Task: estimate the PBEsol result for Ca<sub>2</sub>InN in Cmcm, no. 63 (after r2SCAN structural relaxation, unit cell with a < c < b).
Answer: ballistic conductance per area (across the (001) plane) 0.224 ×10¹⁵ S/m², ballistic conductance per area (across the (100) plane) 0.354 ×10¹⁵ S/m², ballistic conductance per area (across the (010) plane) 0.0339 ×10¹⁵ S/m², ballistic conductance per area (across the (110) plane) 0.349 ×10¹⁵ S/m², ballistic conductance per area (across the (101) plane) 0.330 ×10¹⁵ S/m² and ballistic conductance per area (across the (011) plane) 0.220 ×10¹⁵ S/m²

Task: estimate the transition-state theory on r2SCAN+rVV10 (no better than guessing on published processes) result for the initial uptake of bis(cyclopentadienyl)dihydridomolybdenum after the inhibitor aniline (100 Pa; a full layer wherever it stays) on clean W(110) vs. a-Si<sub>3</sub>N<sub>4</sub> bearing 4.3 NH<sub>2</sub>/nm² and 4.3 NH/nm² (10 Pa precursor partial pressure) (remark: this method missed its lab check on sticking probabilities; first steps on ideal surfaces, not a film's selectivity; one patch of a glass that a learned potential made; the limits are for a further step that takes 1 s or no time; the slab has a lower form; this approach missed its lab check on selectivity; uptake on W(110) may be too high).
Answer: lower limit of log10 of the uptake rate on W(110) over that on Si3N4 (350 °C) 14.5 and upper limit of log10 of the uptake rate on W(110) over that on Si3N4 (350 °C) 16.6

Q: What does r2SCAN give for a Zn atom (neighbours O at 1.90, 1.91 and 2.06 Å; nearest metal Zn at 2.86 Å; 1.9 Å from the defect) at an O vacancy (charge +1; the missing O was bonded to 1 In and 2 Zn; nearest metals Zn at 1.9 Å, In at 2.0 Å, Zn at 2.9 Å, Zn at 3.3 Å and Zn at 3.4 Å) in amorphous In-Zn-O with In:Zn = 1:2 (remark: a learned potential made the glass; it may ionize in a larger cell; this form is never the stable one in HSE06)?
A: The net s spin on the atom (in its PAW sphere) is 0.023 electrons, the net p spin on the atom (in its PAW sphere) is 0.028 electrons and the net d spin on the atom (in its PAW sphere) is 0.013 electrons.

Q: What does B2GP-PLYP-D3(BJ)//ωB97X-D3(BJ) give for dissociative electron attachment to gas-phase CH<sub>2</sub>OH forming OH⁻ and CH<sub>2</sub> (parent molecule: hydroxymethyl radical) (remark: not checked against measurements)?
A: The thermochemical threshold energy at 0 K is 2.74 eV.

Q: What does B2GP-PLYP-D3(BJ)//ωB97X-D3(BJ) give for the gas-phase dissociative electron attachment e⁻ + InHMe → InMe⁻ + H (remark: not checked against measurements)?
A: The thermochemical threshold energy at 0 K is 1.14 eV.

Q: What does r2SCAN give for an O atom (bonded to 3 In and 1 Zn; 2.87 Å from the defect) at interstitial H (charge +1; as a hydroxyl; nearest metals Zn at 2.4 Å, Zn at 2.4 Å, In at 2.5 Å, Ga at 2.6 Å and Ga at 2.9 Å) in amorphous InGaZnO4 (cooled at 3 K/ps) (remark: not checked against measurements; a learned potential made the glass; includes a lasting rearrangement of the glass; without the cell's charged background, about 0.2 eV higher per unit of positive charge; with the core hole its sign may differ)?
A: The initial-state O 1s binding-energy shift (relative to its element's mean in the defect-free film) is -0.31 eV and the initial-state O 1s binding-energy shift (relative to the same atom without the defect) is 0.08 eV.

Q: What does r2SCAN give for the Σ7 (321)[-111] symmetric tilt grain boundary in fcc Au (remark: this method missed its lab check)?
A: The grain boundary energy is 0.347 J/m² and the excess volume per area is 0.29 Å.

Q: What does LDA on r2SCAN+rVV10 geometries give for a Pca2_1 ZrO<sub>2</sub> (001) slab in vacuum (6 cation layers) (polar along c, unpassivated, lateral cell optimized, areas and face polarities as cut) (remark: not checked against measurements)?
A: The energy of the crystal that it was cut from relative to the bulk monoclinic (P21/c) phase is 40.1 meV per cation.

Task: estimate the r2SCAN on r2SCAN+rVV10 geometries result for intact adsorbed RuO4 on Ir(111) slab with a p(2×2) array of O adatoms in threefold fcc positions (¼ monolayer) (surface coverage 0.98 nm⁻²) (remark: a bond of the surface opens).
Answer: work function with the adsorbate 6.11 eV

Task: estimate the r2SCAN-D4//ωB97X-D3(BJ) result for the dissociation of an isolated PO<sub>2</sub>F molecule into PO<sub>2</sub> and F⁻ upon capture of a free electron (remark: not checked against measurements).
Answer: thermochemical threshold energy at 0 K 1.74 eV

Task: estimate the r2SCAN+rVV10 result for a substrate-free Hf<sub>0.5</sub>Zr<sub>0.5</sub>O<sub>2</sub> film 5 cation layers thick, cut parallel to the (-111) plane of the monoclinic P21/c crystal (Hf and Zr ordered in alternating planes, 4 × (O → 2 F) per face per 44 Å² surface cell) (remark: not checked against measurements).
Answer: mean bond length of F bound to 1 cation (at the face with the higher vacuum level) 1.89 Å, mean Bader charge of F bound to 1 cation (at the face with the higher vacuum level) -0.65 e, mean bond length of F bound to 2 cations (at the face with the higher vacuum level) 2.08 Å, mean Bader charge of F bound to 2 cations (at the face with the higher vacuum level) -0.72 e, mean bond length of F bound to 3 cations (at the face with the higher vacuum level) 2.24 Å and mean Bader charge of F bound to 3 cations (at the face with the higher vacuum level) -0.76 e

Task: estimate the scalar-relativistic CCSD(T) result for an isolated neutral Zn–Xe atom pair (lowest-energy state found, with respect to the isolated atoms) (remark: not checked against measurements).
Answer: interaction energy (0.45 Å apart) 3256.8 eV, interaction energy (0.5 Å apart) 2334.9 eV, interaction energy (0.6 Å apart) 1298.8 eV, interaction energy (0.7 Å apart) 774.3 eV, interaction energy (0.8 Å apart) 471.7 eV and interaction energy (0.9 Å apart) 288.3 eV

Task: estimate the rev-vdW-DF2//r2SCAN+rVV10 result for the reaction [C2H5O]* + MoCl5 → Cl* + [C2H5O]MoCl4 at a full inhibitor layer of ethanol (bound by EtOH + OH* → C2H5O* + H2O; 3.4 per nm²), less one molecule per cell, on amorphous MoO<sub>3</sub> with 4.1 × 10¹⁴ OH/cm² (model of Mo native oxide) (surface cell area 1.46 nm²) (remark: not checked against measurements; in the adsorbed product the ligand only bridges to the surface; one patch of a glass that a learned potential made).
Answer: reaction energy (from the separated reactants to the adsorbed products) -1.05 eV

Q: What does r2SCAN+rVV10//rev-vdW-DF2 give for CH<sub>3</sub>CH<sub>2</sub>I* → C<sub>2</sub>H<sub>5</sub>* + I* on Rh(111) (remark: not checked against measurements; the slab's lower magnetic state isn't used)?
A: The reaction energy (each species adsorbed separately) is -1.40 eV.

Task: estimate the HSE06 result for Al- and Ta-codoped o-ZrO<sub>2</sub> (Pca2₁), Al at 3.12% and Ta at 3.12% of the cation sublattice (cell and ions relaxed to zero stress, single Zr<sub>30</sub>AlTaO<sub>64</sub> SQS cell, single-domain state, 1 along the long axis, 3 along P measured from the fluorite phase) (remark: not checked against measurements).
Answer: piezoelectric constant d33 -1.7 pm/V, piezoelectric constant d31 -6.6 pm/V, piezoelectric constant d32 -2.4 pm/V, piezoelectric constant d15 -5.7 pm/V, piezoelectric constant d24 8.5 pm/V and piezoelectric constant d33,f of a clamped film (along c) -3.97 pm/V

Task: estimate the transition-state theory on r2SCAN+rVV10 result for tetrakis(dimethylamido)hafnium adsorbed on a full inhibitor layer of benzaldehyde (bound by benzaldehyde → C7H5O* + ½ H2; 2.0 per nm²) on bare W(110) (1.48 nm² cell, gas at 10 Pa) (remark: not checked against measurements; with estimated vibrations).
Answer: log10 of the equilibrium fractional coverage by the intact molecule, ignoring reactions (250 °C) -9.6